{"formula": "Ir3Ru3V2", "sg": "R-3m", "case": "+5.4% shear strain between [0001] and [11-20]", "xc": "MACE-MPA-0 (machine-learned potential)", "strain energy per atom [meV atom⁻¹]": 20.84, "τ [GPa]": 8.662}
{"formula": "B20 chromium monosilicide", "case": "+3% biaxial strain in the (110) plane", "xc": "PET-OMat-S (machine-learned potential)", "strain energy per atom [meV atom⁻¹]": 23.14, "average in-plane stress (tensile positive) [GPa]": 9.719}
{"formula": "CeRu2CP", "sg": "Cmcm", "case": "+0.75% biaxial strain in the (001) plane", "xc": "PET-OMat-S (machine-learned potential)", "strain energy per atom [meV atom⁻¹]": 1.664, "average in-plane stress (tensile positive) [GPa]": 2.321}
{"formula": "Cd2Cu4Ge2SeSTe6", "sg": "Cm", "case": "+3% biaxial strain in the (001) plane", "xc": "PBEsol", "strain energy per atom [meV atom⁻¹]": 13.18, "average in-plane stress (tensile positive) [GPa]": 2.677}
{"formula": "ScGaNb2O8", "sg": "P-1", "case": "+1.5% biaxial strain in the (010) plane", "xc": "PBEsol", "strain energy per atom [meV atom⁻¹]": 4.733, "average in-plane stress (tensile positive) [GPa]": 4.843}
{"formula": "PbGe3SSe3", "sg": "Cm", "case": "-2.25% uniaxial strain along [010], other dimensions held", "xc": "r2SCAN+rVV10", "strain energy per atom [meV atom⁻¹]": 3.843, "stress along the uniaxial loading direction (positive for tension) [GPa]": -2.334}
{"formula": "HfRhP", "sg": "Pnma", "case": "-1.5% biaxial strain in the (001) plane", "xc": "HSE03", "strain energy per atom [meV atom⁻¹]": 8.742, "average in-plane stress (tensile positive) [GPa]": -6.377}
{"formula": "Sr4In3Al", "sg": "Pmm2", "case": "+3.6% shear strain between [100] and [001]", "xc": "MACE-MPA-0 (machine-learned potential)", "strain energy per atom [meV atom⁻¹]": 1.420, "τ [GPa]": 0.362}
{"formula": "SnPb3SeTe2S", "sg": "Pmm2", "case": "+1.6% biaxial strain in the (001) plane, other dimensions held", "xc": "PBEsol", "strain energy per atom [meV atom⁻¹]": 5.065, "average in-plane stress (tensile positive) [GPa]": 1.691}
{"formula": "ZrPtS4", "sg": "P2/m", "case": "-0.5% uniaxial strain along [001]", "xc": "PET-OMat-S+D3(BJ) (machine-learned potential)", "strain energy per atom [meV atom⁻¹]": 0.145, "stress along the uniaxial loading direction (positive for tension) [GPa]": -0.485}
{"formula": "barium nickel trioxide", "sg": "P63mc", "case": "-1% biaxial strain in the (10-10) plane", "xc": "r²SCAN", "remark": "doubtful", "strain energy per atom [meV atom⁻¹]": 2.192, "average in-plane stress (tensile positive) [GPa]": -2.366}
{"formula": "silver gallium disulfide", "sg": "P3m1", "case": "+3% uniaxial strain along [11-20]", "xc": "PET-OMat-S (machine-learned potential)", "strain energy per atom [meV atom⁻¹]": -1.728, "stress along the uniaxial loading direction (positive for tension) [GPa]": 0.302}
{"formula": "ordered InAs0.2Sb0.8", "sg": "R3m", "case": "+3% biaxial strain in the (0001) plane", "xc": "r²SCAN", "strain energy per atom [meV atom⁻¹]": 17.04, "average in-plane stress (tensile positive) [GPa]": 2.570}
{"formula": "Nb2La2BaO9", "sg": "I4/mmm", "case": "-1% uniaxial strain along [100]", "xc": "PET-MAD-S 1.6+D3(BJ) (machine-learned potential)", "strain energy per atom [meV atom⁻¹]": 1.038, "stress along the uniaxial loading direction (positive for tension) [GPa]": -2.409}
{"formula": "Ga3Al2N4Sb", "sg": "Cm", "case": "+1% biaxial strain in the (001) plane", "xc": "PBEsol", "remark": "doubtful", "strain energy per atom [meV atom⁻¹]": 1.756}
{"formula": "L10 NiFe", "sg": "P4/mmm", "case": "+2.4% uniaxial strain along [001], other dimensions held", "xc": "EAM (force field)", "strain energy per atom [meV atom⁻¹]": 7.166, "stress along the uniaxial loading direction (positive for tension) [GPa]": 8.738}
{"formula": "Ga4In3P3Sb4", "sg": "R3m", "case": "+2.25% uniaxial strain along [0001]", "xc": "PET-MAD-S 1.6 (machine-learned potential)", "strain energy per atom [meV atom⁻¹]": 4.189, "stress along the uniaxial loading direction (positive for tension) [GPa]": 2.151}
{"formula": "Sb2Se2Te", "sg": "R-3m", "case": "+1% uniaxial strain along [11-20]", "xc": "rVV10", "strain energy per atom [meV atom⁻¹]": 0.495, "stress along the uniaxial loading direction (positive for tension) [GPa]": 0.524}
{"formula": "ordered MnAl1.5Ga1.5", "sg": "C222", "case": "-2.4% biaxial strain in the (001) plane", "xc": "PBEsol", "remark": "doubtful", "strain energy per atom [meV atom⁻¹]": 13.12}
{"formula": "ZrNi2Si2", "sg": "I4/mmm", "case": "+6.75% shear strain between [100] and [001]", "xc": "MACE-MPA-0 (machine-learned potential)", "strain energy per atom [meV atom⁻¹]": 19.54, "τ [GPa]": 6.661}
{"formula": "GaInNb4C2", "sg": "P-6m2", "case": "-2.4% biaxial strain in the (0001) plane", "xc": "PET-MAD-S 1.6 (machine-learned potential)", "strain energy per atom [meV atom⁻¹]": 15.20, "average in-plane stress (tensile positive) [GPa]": -6.985}
{"formula": "AlCu2Sr2", "sg": "R-3m", "case": "-2.4% biaxial strain in the (0001) plane", "xc": "PET-OMat-S (machine-learned potential)", "strain energy per atom [meV atom⁻¹]": 12.92, "average in-plane stress (tensile positive) [GPa]": -2.858}
{"formula": "anticotunnite dilithium oxide", "case": "-1.5% biaxial strain in the (100) plane", "xc": "rigid-ion Morse (force field)", "strain energy per atom [meV atom⁻¹]": 2.485, "average in-plane stress (tensile positive) [GPa]": -3.539}
{"formula": "Al5Cu4Rh", "sg": "C2/m", "case": "+4.5% biaxial strain in the (010) plane", "xc": "PET-OMAD-S (machine-learned potential)", "strain energy per atom [meV atom⁻¹]": 35.43, "average in-plane stress (tensile positive) [GPa]": 8.248}
{"formula": "9R perovskite barium metasilicate", "case": "+1.5% biaxial strain in the (0001) plane", "xc": "HSE06", "remark": "doubtful: two programs disagree under PBEsol", "strain energy per atom [meV atom⁻¹]": 5.357}
{"formula": "Co2Zr8N", "sg": "C2/m", "case": "-2.4% uniaxial strain along [010]", "xc": "PBEsol", "strain energy per atom [meV atom⁻¹]": 5.251, "stress along the uniaxial loading direction (positive for tension) [GPa]": -3.933}
{"formula": "PtCoTi6", "sg": "I4/mmm", "case": "+2% biaxial strain in the (001) plane", "xc": "r²SCAN", "strain energy per atom [meV atom⁻¹]": 7.806, "average in-plane stress (tensile positive) [GPa]": 3.997}
{"formula": "Ga2Se2Te", "sg": "I41md", "case": "+0.5% biaxial strain in the (100) plane", "xc": "MS-PBEl", "strain energy per atom [meV atom⁻¹]": 0.250, "average in-plane stress (tensile positive) [GPa]": 0.300}
{"formula": "Ga2CuPtSr", "sg": "P4/nmm", "case": "+1.5% biaxial strain in the (001) plane, other dimensions held", "xc": "r²SCAN", "strain energy per atom [meV atom⁻¹]": 4.962, "average in-plane stress (tensile positive) [GPa]": 2.598}
{"formula": "WMoZr6N12", "sg": "Cm", "case": "+1.5% uniaxial strain along [010]", "xc": "PET-MAD-S 1.6 (machine-learned potential)", "strain energy per atom [meV atom⁻¹]": 2.916, "stress along the uniaxial loading direction (positive for tension) [GPa]": 4.961}
{"formula": "Cd3PbS4", "sg": "Pm", "case": "+2.25% biaxial strain in the (001) plane, other dimensions held", "xc": "PET-OMat-S+D3(BJ) (machine-learned potential)", "strain energy per atom [meV atom⁻¹]": 8.799, "average in-plane stress (tensile positive) [GPa]": 2.186}
{"formula": "Ga7P4Sb3", "sg": "R3m", "case": "+1.5% biaxial strain in the (11-20) plane", "xc": "PBEsol", "strain energy per atom [meV atom⁻¹]": 4.370, "average in-plane stress (tensile positive) [GPa]": 2.020}